Relaxed structures from a DFT study of IrCl(CO)3 adsorbed on Si-terminated IrSi(011) (axes b < a < c) precovered with 7.6 Cl per nm²

They can include metastable forms and reference structures, such as a clean host or a free molecule. Learned potentials proposed many of the starting structures, and made any amorphous part.

A slab (C3Cl13Ir49O3Si48), relaxed in rev-vdW-DF2 with the first 48 atoms held:
116
Lattice="13.176 0 0 -5.5698 11.9409 0 0 0 25" pbc="T T F"
Si 6.923 2.416 6
Si -0.296 2.818 6
Si 2.237 5.401 6
Si 8.194 5.803 6
Si -2.449 8.386 6
Si 3.507 8.788 6
Si 6.04 11.371 6
Si -1.179 11.774 6
Ir 0.398 0.6 6.788
Ir 4.62 2.107 6.788
Ir 8.888 3.585 6.788
Ir -0.066 5.092 6.788
Ir 4.201 6.571 6.788
Ir 8.423 8.078 6.788
Ir -0.485 9.556 6.788
Ir 3.737 11.063 6.788
Ir 6.696 0.194 7.05
Ir 10.963 1.672 7.05
Ir 2.009 3.179 7.05
Ir 6.277 4.657 7.05
Ir -2.677 6.164 7.05
Ir 1.59 7.643 7.05
Ir 5.812 9.15 7.05
Ir -3.096 10.628 7.05
Si 2.703 0.961 7.837
Si 8.66 1.364 7.837
Si 11.193 3.947 7.837
Si 3.973 4.349 7.837
Si 6.506 6.932 7.837
Si -0.713 7.334 7.837
Si 1.82 9.917 7.837
Si 7.777 10.319 7.837
Si 12.434 0.724 8.916
Si 5.215 1.126 8.916
Si 7.747 3.709 8.916
Si 0.528 4.111 8.916
Si 3.061 6.694 8.916
Si 9.018 7.096 8.916
Si -1.625 9.68 8.916
Si 4.331 10.082 8.916
Ir 10.131 0.415 9.704
Ir 1.222 1.894 9.704
Ir 5.444 3.401 9.704
Ir 9.712 4.879 9.704
Ir 0.758 6.386 9.704
Ir 5.025 7.864 9.704
Ir -3.929 9.371 9.704
Ir 0.339 10.849 9.704
Ir 7.531 1.522 9.94
Ir 2.839 4.499 9.941
Ir 6.642 10.468 9.887
Ir 3.309 0.002 9.989
Ir -1.366 2.989 10.002
Ir 7.13 5.979 10.022
Ir -1.849 7.485 9.953
Ir 2.428 8.944 9.981
Si 3.498 2.307 10.742
Si -1.161 5.297 10.739
Si 7.301 8.285 10.724
Si 2.62 11.255 10.7
Si 9.522 2.638 10.775
Si 4.833 5.63 10.772
Si 0.166 8.588 10.774
Si -4.565 11.598 10.771
Si 0.133 2.053 11.834
Si 6.078 2.528 11.823
Si 8.647 5.029 11.842
Si -3.295 8.444 11.823
Si -0.78 11.016 11.795
Si 5.169 11.367 11.847
Si 1.434 5.581 11.884
Si 3.93 8.038 11.907
Ir 6.761 0.308 12.496
Ir 2.091 3.295 12.541
Ir 5.957 9.193 12.499
Ir 11.01 1.703 12.587
Ir -2.568 6.252 12.572
Ir -3.055 10.68 12.611
Ir 6.352 4.729 12.658
Ir 3.242 10.228 12.7
Ir 4.126 1.311 12.771
Ir -0.539 4.279 12.754
Ir 3.745 5.806 12.793
Ir 7.968 7.244 12.761
Ir -0.938 8.822 12.824
Ir 7.537 11.798 12.845
Ir 8.441 2.824 12.859
Ir 1.694 7.728 12.915
Si 8.981 0.54 13.569
Si 4.307 3.588 13.63
Si 5.682 7 13.638
Si 0.935 10.04 13.612
Si 1.915 0.939 13.677
Si 10.444 3.892 13.681
Si -0.345 6.585 13.684
Si 8.031 9.566 13.672
Cl 5.532 0.507 14.669
Cl 11.785 0.73 14.739
Cl 0.865 3.656 14.666
Cl 9.329 6.588 14.673
Cl -2.231 9.737 14.743
Cl 7.181 3.76 14.757
C 2.305 7.647 14.884
Ir 2.433 9.617 15.388
O 2.58 6.705 15.55
Cl 8.703 0.393 15.691
Cl 2.002 0.854 15.742
Cl 4.134 3.665 15.687
Cl 10.513 3.776 15.748
Cl 5.715 6.933 15.703
Cl 7.93 9.574 15.735
Cl -0.543 6.577 15.751
C 4.091 9.515 16.448
C 1.127 9.568 16.75
O 4.941 9.673 17.2
O 0.317 9.531 17.566

A slab (C3Cl13Ir49O3Si48), relaxed in rev-vdW-DF2 with the first 48 atoms held:
116
Lattice="13.176 0 0 -5.5698 11.9409 0 0 0 25" pbc="T T F"
Si 6.923 2.416 6
Si -0.296 2.818 6
Si 2.237 5.401 6
Si 8.194 5.803 6
Si -2.449 8.386 6
Si 3.507 8.788 6
Si 6.04 11.371 6
Si -1.179 11.774 6
Ir 0.398 0.6 6.788
Ir 4.62 2.107 6.788
Ir 8.888 3.585 6.788
Ir -0.066 5.092 6.788
Ir 4.201 6.571 6.788
Ir 8.423 8.078 6.788
Ir -0.485 9.556 6.788
Ir 3.737 11.063 6.788
Ir 6.696 0.194 7.05
Ir 10.963 1.672 7.05
Ir 2.009 3.179 7.05
Ir 6.277 4.657 7.05
Ir -2.677 6.164 7.05
Ir 1.59 7.643 7.05
Ir 5.812 9.15 7.05
Ir -3.096 10.628 7.05
Si 2.703 0.961 7.837
Si 8.66 1.364 7.837
Si 11.193 3.947 7.837
Si 3.973 4.349 7.837
Si 6.506 6.932 7.837
Si -0.713 7.334 7.837
Si 1.82 9.917 7.837
Si 7.777 10.319 7.837
Si 12.434 0.724 8.916
Si 5.215 1.126 8.916
Si 7.747 3.709 8.916
Si 0.528 4.111 8.916
Si 3.061 6.694 8.916
Si 9.018 7.096 8.916
Si -1.625 9.68 8.916
Si 4.331 10.082 8.916
Ir 10.131 0.415 9.704
Ir 1.222 1.894 9.704
Ir 5.444 3.401 9.704
Ir 9.712 4.879 9.704
Ir 0.758 6.386 9.704
Ir 5.025 7.864 9.704
Ir -3.929 9.371 9.704
Ir 0.339 10.849 9.704
Ir 7.119 5.961 9.942
Ir 2.43 8.956 9.934
Ir 6.642 10.468 9.895
Ir -2.277 11.928 9.923
Ir 7.535 1.508 10.038
Ir -1.37 2.989 9.956
Ir 2.851 4.496 10.025
Ir -1.844 7.496 10.015
Si 4.853 5.662 10.748
Si 7.295 8.258 10.737
Si 0.157 8.646 10.706
Si 3.497 2.261 10.815
Si 9.538 2.665 10.757
Si -1.196 5.275 10.78
Si 2.64 11.222 10.774
Si -4.561 11.611 10.761
Si 0.155 2.115 11.827
Si 8.607 5.1 11.822
Si 1.365 5.468 11.823
Si -3.359 8.505 11.838
Si -0.755 11.165 11.824
Si 5.197 11.449 11.847
Si 6.053 2.532 11.865
Si 3.927 8.148 11.865
Ir 1.637 7.78 12.526
Ir 5.909 9.247 12.507
Ir 11.034 1.836 12.582
Ir 6.325 4.839 12.591
Ir -2.658 6.268 12.633
Ir -3.02 10.804 12.557
Ir 2.032 3.298 12.69
Ir -1.059 8.771 12.718
Ir 8.356 2.847 12.802
Ir 3.654 5.835 12.754
Ir 7.497 11.807 12.825
Ir 6.697 0.357 12.854
Ir 4.152 1.477 12.891
Ir -0.545 4.402 12.857
Ir 7.951 7.402 12.852
Ir 3.28 10.418 12.905
Si 0.917 9.84 13.455
Si 5.656 7.052 13.628
Si 9.09 0.726 13.653
Si 1.88 0.976 13.675
Si 4.287 3.722 13.711
Si 10.383 3.973 13.658
Si -0.432 6.652 13.674
Si 7.981 9.644 13.734
C 5.948 0.357 14.728
Cl 11.831 0.82 14.73
Cl 7.172 3.853 14.712
Cl 9.307 6.654 14.739
Cl 2.48 6.872 14.674
Cl -2.18 9.816 14.679
Cl 0.817 3.683 14.784
O 4.973 0.879 15.193
Ir 1.758 10.908 15.323
Cl 1.945 0.849 15.739
Cl 10.463 3.873 15.733
Cl -0.507 6.809 15.744
Cl 5.683 6.967 15.695
Cl 4.155 3.813 15.775
Cl 7.926 9.676 15.798
Cl 8.919 0.929 15.85
C 3.301 9.808 15.881
O 4.156 9.406 16.529
C 0.645 10.37 16.737
O -0.063 10.007 17.565

A slab (C3Cl13Ir49O3Si48), relaxed in rev-vdW-DF2 with the first 48 atoms held:
116
Lattice="13.176 0 0 -5.5698 11.9409 0 0 0 25" pbc="T T F"
Si 6.923 2.416 6
Si -0.296 2.818 6
Si 2.237 5.401 6
Si 8.194 5.803 6
Si -2.449 8.386 6
Si 3.507 8.788 6
Si 6.04 11.371 6
Si -1.179 11.774 6
Ir 0.398 0.6 6.788
Ir 4.62 2.107 6.788
Ir 8.888 3.585 6.788
Ir -0.066 5.092 6.788
Ir 4.201 6.571 6.788
Ir 8.423 8.078 6.788
Ir -0.485 9.556 6.788
Ir 3.737 11.063 6.788
Ir 6.696 0.194 7.05
Ir 10.963 1.672 7.05
Ir 2.009 3.179 7.05
Ir 6.277 4.657 7.05
Ir -2.677 6.164 7.05
Ir 1.59 7.643 7.05
Ir 5.812 9.15 7.05
Ir -3.096 10.628 7.05
Si 2.703 0.961 7.837
Si 8.66 1.364 7.837
Si 11.193 3.947 7.837
Si 3.973 4.349 7.837
Si 6.506 6.932 7.837
Si -0.713 7.334 7.837
Si 1.82 9.917 7.837
Si 7.777 10.319 7.837
Si 12.434 0.724 8.916
Si 5.215 1.126 8.916
Si 7.747 3.709 8.916
Si 0.528 4.111 8.916
Si 3.061 6.694 8.916
Si 9.018 7.096 8.916
Si -1.625 9.68 8.916
Si 4.331 10.082 8.916
Ir 10.131 0.415 9.704
Ir 1.222 1.894 9.704
Ir 5.444 3.401 9.704
Ir 9.712 4.879 9.704
Ir 0.758 6.386 9.704
Ir 5.025 7.864 9.704
Ir -3.929 9.371 9.704
Ir 0.339 10.849 9.704
Ir 2.848 4.505 9.948
Ir 2.447 8.955 9.875
Ir 3.327 0.041 10.021
Ir -1.366 2.991 9.995
Ir 7.124 5.974 9.964
Ir -1.845 7.5 10.034
Ir 6.642 10.465 9.95
Ir 7.541 1.494 10.056
Si 3.506 2.326 10.722
Si 0.188 8.632 10.668
Si 9.547 2.657 10.797
Si -1.183 5.286 10.776
Si 4.846 5.653 10.751
Si 7.292 8.266 10.774
Si 2.653 11.187 10.837
Si -4.538 11.595 10.802
Si 0.147 2.102 11.829
Si 6.119 2.491 11.835
Si 8.654 5.107 11.845
Si -3.344 8.492 11.846
Si -0.703 11.055 11.838
Si 5.24 11.541 11.832
Si 1.427 5.489 11.859
Si 3.939 8.135 11.86
Ir 1.638 7.809 12.426
Ir 2.147 3.263 12.556
Ir 6.338 4.794 12.606
Ir 5.892 9.328 12.599
Ir 11.047 1.852 12.683
Ir 3.701 5.879 12.734
Ir -2.609 6.261 12.688
Ir -1.048 8.728 12.689
Ir -3.01 10.764 12.658
Ir 4.213 1.322 12.839
Ir 8.375 2.853 12.844
Ir -0.496 4.351 12.812
Ir 7.942 7.368 12.845
Ir 7.552 11.857 12.872
Ir 6.739 0.247 13.012
Ir 3.334 10.479 13.058
Si 0.951 9.758 13.519
Si 4.306 3.699 13.617
Si -0.224 6.636 13.621
Si 5.671 6.951 13.643
Si 1.951 0.963 13.713
Si 10.428 4.015 13.691
Si 8.143 9.64 13.676
Si 9.081 0.787 13.77
C 5.511 1.058 14.408
Cl 0.897 3.626 14.695
Cl 7.216 3.903 14.735
Cl -2.02 9.789 14.703
Cl 11.914 0.89 14.81
Cl 9.381 6.719 14.777
Cl 4.86 9.727 14.769
Ir 1.821 10.744 15.374
O 5.461 1.291 15.563
Cl 4.077 3.912 15.661
Cl -0.071 6.746 15.691
Cl 5.697 6.881 15.718
Cl 2.098 0.88 15.779
Cl 10.508 3.918 15.765
Cl 8.069 9.664 15.751
Cl 8.939 0.828 15.942
C 2.456 9.291 16.377
C 0.417 10.89 16.621
O 2.762 8.358 16.973
O -0.418 10.879 17.409

A slab (C3Cl13Ir49O3Si48), relaxed in rev-vdW-DF2 with the first 48 atoms held:
116
Lattice="13.176 0 0 -5.5698 11.9409 0 0 0 25" pbc="T T F"
Si 6.923 2.416 6
Si -0.296 2.818 6
Si 2.237 5.401 6
Si 8.194 5.803 6
Si -2.449 8.386 6
Si 3.507 8.788 6
Si 6.04 11.371 6
Si -1.179 11.774 6
Ir 0.398 0.6 6.788
Ir 4.62 2.107 6.788
Ir 8.888 3.585 6.788
Ir -0.066 5.092 6.788
Ir 4.201 6.571 6.788
Ir 8.423 8.078 6.788
Ir -0.485 9.556 6.788
Ir 3.737 11.063 6.788
Ir 6.696 0.194 7.05
Ir 10.963 1.672 7.05
Ir 2.009 3.179 7.05
Ir 6.277 4.657 7.05
Ir -2.677 6.164 7.05
Ir 1.59 7.643 7.05
Ir 5.812 9.15 7.05
Ir -3.096 10.628 7.05
Si 2.703 0.961 7.837
Si 8.66 1.364 7.837
Si 11.193 3.947 7.837
Si 3.973 4.349 7.837
Si 6.506 6.932 7.837
Si -0.713 7.334 7.837
Si 1.82 9.917 7.837
Si 7.777 10.319 7.837
Si 12.434 0.724 8.916
Si 5.215 1.126 8.916
Si 7.747 3.709 8.916
Si 0.528 4.111 8.916
Si 3.061 6.694 8.916
Si 9.018 7.096 8.916
Si -1.625 9.68 8.916
Si 4.331 10.082 8.916
Ir 10.131 0.415 9.704
Ir 1.222 1.894 9.704
Ir 5.444 3.401 9.704
Ir 9.712 4.879 9.704
Ir 0.758 6.386 9.704
Ir 5.025 7.864 9.704
Ir -3.929 9.371 9.704
Ir 0.339 10.849 9.704
Ir -1.376 2.971 9.88
Ir 2.833 4.486 9.88
Ir 2.427 8.942 9.879
Ir 6.635 10.457 9.879
Ir 7.524 1.518 9.983
Ir 7.126 5.969 9.983
Ir -1.848 7.486 9.98
Ir -2.248 11.937 9.976
Si 3.527 2.275 10.742
Si 9.507 2.666 10.738
Si -1.185 5.265 10.743
Si 4.832 5.629 10.74
Si 7.328 8.251 10.737
Si 0.132 8.637 10.737
Si 2.617 11.237 10.742
Si -4.542 11.601 10.738
Si 0.126 2.109 11.895
Si 6.097 2.53 11.854
Si 8.649 5.102 11.853
Si 1.414 5.483 11.896
Si 3.932 8.08 11.896
Si -3.273 8.499 11.851
Si -0.725 11.077 11.851
Si 5.221 11.455 11.896
Ir 1.608 7.805 12.45
Ir 10.98 1.835 12.456
Ir 2.151 3.264 12.456
Ir 5.956 9.235 12.457
Ir 6.336 4.804 12.646
Ir -2.567 6.281 12.648
Ir -3.035 10.774 12.643
Ir 6.806 0.31 12.653
Ir -0.509 4.313 12.726
Ir 3.683 5.841 12.721
Ir 3.298 10.287 12.724
Ir 7.489 11.81 12.723
Ir 4.172 1.395 12.874
Ir 8.431 2.875 12.866
Ir 7.974 7.361 12.863
Ir -0.938 8.848 12.869
Si 9.144 0.617 13.617
Si 1.822 1.084 13.608
Si -0.23 6.587 13.618
Si 5.626 7.053 13.614
Si 4.244 3.679 13.661
Si 10.471 3.905 13.667
Si 8.051 9.645 13.659
Si 1.1 9.877 13.654
Cl 7.164 3.81 14.746
Cl 9.363 6.621 14.745
Cl -2.207 9.796 14.74
Cl 5.549 0.622 14.764
Cl 1.506 1.313 15.646
Cl 0.09 6.413 15.648
Cl 5.332 7.266 15.648
Cl 9.45 0.445 15.656
Cl 10.722 3.796 15.715
Cl 4.027 3.873 15.707
Cl 1.414 9.726 15.69
Cl 7.839 9.823 15.71
Cl -1.364 9.199 17.991
Ir -1.501 11.514 18.285
C 0.425 11.612 18.383
C 3.921 1.415 18.516
C -3.403 11.274 18.527
O 1.556 11.667 18.533
O 3.819 2.551 18.686
O -4.51 11.11 18.755

A slab (Cl12Ir48Si48), relaxed in rev-vdW-DF2 with the first 48 atoms held:
108
Lattice="13.176 0 0 -5.5698 11.9409 0 0 0 25" pbc="T T F"
Si 6.923 2.416 6
Si -0.296 2.818 6
Si 2.237 5.401 6
Si 8.194 5.803 6
Si -2.449 8.386 6
Si 3.507 8.788 6
Si 6.04 11.371 6
Si -1.179 11.774 6
Ir 0.398 0.6 6.788
Ir 4.62 2.107 6.788
Ir 8.888 3.585 6.788
Ir -0.066 5.092 6.788
Ir 4.201 6.571 6.788
Ir 8.423 8.078 6.788
Ir -0.485 9.556 6.788
Ir 3.737 11.063 6.788
Ir 6.696 0.194 7.05
Ir 10.963 1.672 7.05
Ir 2.009 3.179 7.05
Ir 6.277 4.657 7.05
Ir -2.677 6.164 7.05
Ir 1.59 7.643 7.05
Ir 5.812 9.15 7.05
Ir -3.096 10.628 7.05
Si 2.703 0.961 7.837
Si 8.66 1.364 7.837
Si 11.193 3.947 7.837
Si 3.973 4.349 7.837
Si 6.506 6.932 7.837
Si -0.713 7.334 7.837
Si 1.82 9.917 7.837
Si 7.777 10.319 7.837
Si 12.434 0.724 8.916
Si 5.215 1.126 8.916
Si 7.747 3.709 8.916
Si 0.528 4.111 8.916
Si 3.061 6.694 8.916
Si 9.018 7.096 8.916
Si -1.625 9.68 8.916
Si 4.331 10.082 8.916
Ir 10.131 0.415 9.704
Ir 1.222 1.894 9.704
Ir 5.444 3.401 9.704
Ir 9.712 4.879 9.704
Ir 0.758 6.386 9.704
Ir 5.025 7.864 9.704
Ir -3.929 9.371 9.704
Ir 0.339 10.849 9.704
Ir 3.314 0 9.944
Ir 7.517 1.512 9.895
Ir -1.38 2.979 9.892
Ir 2.839 4.49 9.948
Ir 2.436 8.938 9.884
Ir 6.634 10.459 9.878
Ir 7.129 5.965 9.97
Ir -1.843 7.483 10.006
Si 9.482 2.651 10.742
Si 7.321 8.245 10.732
Si 0.164 8.637 10.718
Si 2.603 11.245 10.722
Si -4.556 11.606 10.73
Si 3.511 2.286 10.751
Si -1.177 5.253 10.779
Si 4.852 5.629 10.752
Si -3.302 8.439 11.836
Si 0.107 2.109 11.851
Si 6.121 2.51 11.877
Si 8.659 5.073 11.854
Si 1.411 5.524 11.871
Si 3.914 8.065 11.908
Si -0.702 11.095 11.878
Si 5.209 11.459 11.897
Ir 5.939 9.229 12.44
Ir 10.982 1.838 12.469
Ir 1.595 7.833 12.507
Ir -3.05 10.749 12.527
Ir 6.873 0.313 12.565
Ir 2.094 3.279 12.564
Ir 6.346 4.794 12.635
Ir 3.686 5.819 12.727
Ir -2.595 6.251 12.671
Ir 3.292 10.28 12.709
Ir 7.492 11.819 12.74
Ir 4.184 1.353 12.754
Ir -0.511 4.361 12.841
Ir -1.007 8.817 12.772
Ir 8.451 2.864 12.897
Ir 7.96 7.349 12.862
Si 9.119 0.601 13.624
Si 1.888 0.948 13.605
Si 4.322 3.608 13.632
Si 5.612 7.043 13.619
Si 1.028 9.99 13.604
Si 10.476 3.894 13.738
Si -0.256 6.664 13.659
Si 8.009 9.629 13.651
Cl 0.881 3.592 14.705
Cl 7.18 3.795 14.746
Cl -2.253 9.755 14.651
Cl 9.323 6.608 14.759
Cl 9.497 0.387 15.644
Cl 2.109 0.819 15.661
Cl 4.144 3.746 15.691
Cl -0.092 6.693 15.718
Cl 5.319 7.24 15.654
Cl 7.802 9.812 15.697
Cl 0.998 10.174 15.66
Cl 10.581 3.801 15.801
